First-principles data

[ωB97M-V//ωB97X-D3(BJ)] gas-phase dissociation GeMe(NMe2) → GeMe + NMe2 (remark: not checked against measurements): BDE at 0 K = 3.24 eV